Computed values

With PBEsol, we obtain for the (111) face of cubic nickel (space group Fm-3m, cubic) (thickness t = 8.0 Å) a mean distance to the closest neighbouring atom of 2.426 Å, a film thickness (nucleus to nucleus) of 5.938 Å and a min. internuclear distance of 2.426 Å.
With PBEsol, we obtain for the (100) face of monoclinic GaInAuCa (space group C2/m, monoclinic) (thickness t = 15.6 Å) a mean distance to the closest neighbouring atom of 2.785 Å, a film thickness (nucleus to nucleus) of 13.80 Å and a min. internuclear distance of 2.628 Å.
Calculations on the (010) face of orthorhombic VTi2Si3 (space group Amm2, orthorhombic) (thickness t = 7.5 Å) with PBEsol yield a mean distance to the closest neighbouring atom of 2.504 Å, a film thickness (nucleus to nucleus) of 5.782 Å and a min. internuclear distance of 2.418 Å.
With PBEsol, we obtain for the (110) surface of Fe3Ge (space group Fm-3m) (4.0 Å film) a mean distance to the closest neighbouring atom of 2.418 Å, a film thickness (nucleus to nucleus) of 2.573 Å and a min. internuclear distance of 2.400 Å.